According to r²SCAN, TiIr3SiGe (P-6m2, no. 187) has a density of 13.96 g/cm³, a mean distance to the nearest neighbour of 2.550 Å, a lattice constant a of 4.259 Å, a lattice constant c of 5.490 Å and a mean distance from the Ir site to its first shell of neighbours of 2.778 Å.
At the GGA-PBEsol level, Fe5Sn2Si (Cmmm, no. 65) (remark: not the ground state) shows a density of 9.028 g/cm³, a mean distance to the nearest neighbour of 2.471 Å, a lattice constant a of 5.767 Å, a lattice constant b of 12.04 Å, a lattice constant c of 5.770 Å and a mean distance from the Sn site to its 14 nearest neighbours of 2.776 Å.
Experiment gives Cu2ZnSiS4 (orthorhombic, Pmn21) a density of 3.94 g/cm³. According to r²SCAN, stannite Cu2ZnSiS4 (I-42m, no. 121) has a density of 4.050 g/cm³, a mean distance to the nearest neighbour of 2.208 Å, a lattice constant a of 5.223 Å, a lattice constant c of 10.49 Å and a mean distance from the Zn site to its 4 nearest neighbours of 2.354 Å.
At the r²SCAN level, B3Al5As3Sb5 (R3m, no. 160) shows a density of 4.527 g/cm³, a mean distance to the nearest neighbour of 2.376 Å, a lattice constant a of 3.997 Å, a lattice constant c of 79.62 Å and a mean distance from the B site to its 4 nearest neighbours of 2.357 Å.
At the r²SCAN level, Mg5Zr3 (I4/mmm) shows a density of 3.706 g/cm³, a mean distance to the nearest neighbour of 3.077 Å, a lattice constant a of 4.345 Å, a lattice constant c of 18.76 Å and a mean distance from the Zr site to its first shell of neighbours of 3.298 Å.
According to GGA-PBEsol, Ta2Se (C2/m, no. 12) has a density of 13.52 g/cm³, a mean distance to the nearest neighbour of 2.669 Å, a lattice constant a of 13.95 Å, a lattice constant b of 3.382 Å, a lattice constant c of 9.187 Å and a β of the conventional cell of 91.81 °.
At the r2SCAN+rVV10 level, GeMoSe3Te (Pm) shows a density of 6.229 g/cm³, a mean distance to the nearest neighbour of 2.538 Å, a lattice constant a of 6.314 Å, a lattice constant b of 3.418 Å, a lattice constant c of 6.689 Å and a β of the conventional cell of 100.1 °.
At the r²SCAN level, Au4TeSe5 (I4/m, no. 87) shows a density of 10.19 g/cm³, a lattice constant a of 8.723 Å, a lattice constant c of 5.612 Å and a mean distance from the Au site to its 6 nearest neighbours of 2.756 Å.
According to r²SCAN, Ti4PtGa (I422, no. 97) has a density of 7.579 g/cm³, a mean distance to the nearest neighbour of 2.648 Å, a lattice constant a of 6.254 Å, a lattice constant c of 5.112 Å and a mean distance from the Ti site to its 15 nearest neighbours of 3.055 Å.
At the r²SCAN level, Pb2SnNb3O9 (Cmmm, no. 65) shows a density of 7.947 g/cm³, a mean distance to the nearest neighbour of 2.193 Å, a lattice constant a of 5.730 Å, a lattice constant b of 17.21 Å, a lattice constant c of 4.050 Å and a mean distance from the Nb site to its 6 nearest neighbours of 2.026 Å.
According to HSE, Mg2Pb3SSe4 (R3m, no. 160) has a density of 5.189 g/cm³, a mean distance to the nearest neighbour of 2.714 Å, a lattice constant a of 4.279 Å, a lattice constant c of 61.63 Å and a mean distance from the Pb site to its 4 nearest neighbours of 2.932 Å.
At the HSE level, CsRbAu2SSe (Amm2, no. 38) shows a density of 5.179 g/cm³, a mean distance to the nearest neighbour of 2.726 Å, a lattice constant a of 5.809 Å, a lattice constant b of 5.300 Å, a lattice constant c of 15.06 Å and a mean distance from the Au site to its 4 nearest neighbours of 2.646 Å.
At the r²SCAN level, Cr3W (Immm) shows a density of 11.24 g/cm³, a mean distance to the nearest neighbour of 2.508 Å, a lattice constant a of 2.934 Å, a lattice constant b of 4.157 Å, a lattice constant c of 8.230 Å and a mean distance from the Cr site to its 8 nearest neighbours of 2.531 Å.
At the r²SCAN level, RuVMo2N2 (Amm2, no. 38) shows a density of 8.806 g/cm³, a mean distance to the nearest neighbour of 1.979 Å, a lattice constant a of 2.853 Å, a lattice constant b of 7.269 Å, a lattice constant c of 6.763 Å and a mean distance from the Ru site to its 3 nearest neighbours of 2.048 Å.
At the r²SCAN level, Ti2Ta2N3 (I4/mmm, no. 139) shows a density of 10.51 g/cm³, a mean distance to the nearest neighbour of 2.126 Å, a lattice constant a of 4.307 Å, a lattice constant c of 8.514 Å and a mean distance from the Ta site to its 4 nearest neighbours of 2.141 Å.
According to r²SCAN, Mg2LaTaO6 (R3, no. 146) has a density of 6.437 g/cm³, a mean distance to the nearest neighbour of 2.024 Å, a lattice constant a of 5.384 Å, a lattice constant c of 14.32 Å and a mean distance from the La site to its 6 nearest neighbours of 2.478 Å.
At the r²SCAN level, In6AlAs2Bi5 (Cm, no. 8) shows a density of 6.588 g/cm³, a mean distance to the nearest neighbour of 2.754 Å, a lattice constant a of 15.13 Å, a lattice constant b of 4.608 Å, a lattice constant c of 13.88 Å and a β of the conventional cell of 95.81 °.
Experimentally, AgAlSe2 (chalcopyrite, I-42d) has a density of 5.07 g/cm³ (X-ray). According to r²SCAN, AgAlSe2 (R3m, no. 160) has a density of 4.850 g/cm³, a mean distance to the nearest neighbour of 2.414 Å, a lattice constant a of 4.087 Å, a lattice constant c of 20.79 Å and a mean distance from the Ag site to its 4 nearest neighbours of 2.597 Å.
According to GGA-PBEsol, Co4PtPd4 (I4/mmm) has a density of 12.21 g/cm³, a mean distance to the nearest neighbour of 2.493 Å, a lattice constant a of 7.871 Å, a lattice constant c of 3.759 Å and a mean distance from the Pd site to its 12 nearest neighbours of 2.659 Å.
According to r²SCAN, Au4In (I4/m, no. 87) has a density of 16.47 g/cm³, a mean distance to the nearest neighbour of 2.919 Å, a lattice constant a of 6.632 Å, a lattice constant c of 4.138 Å and a mean distance from the In site to its 12 nearest neighbours of 2.953 Å.
According to r²SCAN, Hf6AlGaP (P-6, no. 174) has a density of 11.47 g/cm³, a mean distance to the nearest neighbour of 2.757 Å, a lattice constant a of 7.483 Å, a lattice constant c of 3.579 Å and a mean distance from the Hf site to its first shell of neighbours of 3.045 Å.
At the r²SCAN level, NiIn4 (I4/mmm, no. 139) shows a density of 7.938 g/cm³, a mean distance to the nearest neighbour of 2.887 Å, a lattice constant a of 3.137 Å, a lattice constant c of 22.02 Å and a mean distance from the In site to its 12 nearest neighbours of 3.206 Å.
According to r²SCAN, W3Mo2Ru5 (P4/mmm) has a density of 14.15 g/cm³, a mean distance to the nearest neighbour of 2.735 Å, a lattice constant a of 2.766 Å, a lattice constant c of 19.16 Å and a mean distance from the W site to its 12 nearest neighbours of 2.748 Å.
At the r²SCAN level, Ir4HgTl3 (P4/mmm) shows a density of 18.52 g/cm³, a mean distance to the nearest neighbour of 2.860 Å, a lattice constant a of 4.397 Å, a lattice constant c of 7.340 Å and a mean distance from the Tl site to its first shell of neighbours of 2.948 Å.
At the GGA-PBEsol level, ScCr2Ge2 (I4/mmm, no. 139) shows a density of 6.278 g/cm³, a mean distance to the nearest neighbour of 2.520 Å, a lattice constant a of 3.782 Å, a lattice constant c of 10.88 Å and a mean distance from the Sc site to its 16 nearest neighbours of 3.123 Å.
At the r²SCAN level, LuCuO3 (R-3c, no. 167) shows a density of 9.136 g/cm³, a mean distance to the nearest neighbour of 1.988 Å, a lattice constant a of 5.403 Å, a lattice constant c of 12.36 Å and a mean distance from the Lu site to its 9 nearest neighbours of 2.486 Å.
At the r²SCAN level, Ca2LaIn9 (I4/mmm, no. 139) (I4/mmm chemical order, 56% hetero-pairs) shows a density of 6.628 g/cm³, a mean distance to the nearest neighbour of 3.297 Å, a lattice constant a of 6.689 Å and a lattice constant c of 28.05 Å.
According to r²SCAN, Ba2Mg4Si3GeO14 (Pm, no. 6) has a density of 3.644 g/cm³, a mean distance to the nearest neighbour of 1.784 Å, a lattice constant a of 7.600 Å, a lattice constant b of 6.692 Å, a lattice constant c of 7.638 Å and a β of the conventional cell of 118.0 °.
At the r²SCAN level, Mg4SnTe5 (Imm2, no. 44) shows a density of 3.958 g/cm³, a mean distance to the nearest neighbour of 2.822 Å, a lattice constant a of 4.579 Å, a lattice constant b of 23.96 Å, a lattice constant c of 6.531 Å and a mean distance from the Mg site to its 4 nearest neighbours of 2.802 Å.
According to GGA-PBEsol, Rb2ZnCl2Br2 (I4/mmm, no. 139) has a density of 3.765 g/cm³, a mean distance to the nearest neighbour of 2.757 Å, a lattice constant a of 5.001 Å, a lattice constant c of 16.47 Å and a mean distance from the Zn site to its 6 nearest neighbours of 2.517 Å.
According to r²SCAN, Ca2Pd2Sn3Pb (Cm) has a density of 7.463 g/cm³, a mean distance to the nearest neighbour of 2.865 Å, a lattice constant a of 11.27 Å, a lattice constant b of 4.480 Å, a lattice constant c of 7.544 Å and a β of the conventional cell of 90.25 °.
According to HSE06+D3, Sc4S4TeSe (C2/m) has a density of 3.582 g/cm³, a mean distance to the nearest neighbour of 2.565 Å, a lattice constant a of 19.77 Å, a lattice constant b of 3.840 Å, a lattice constant c of 6.662 Å and a β of the conventional cell of 109.4 °.